At the DFT (PBEsol) level, C4Nb3Zr3 [P3m1, #156] shows an E_form of -0.57 eV per atom.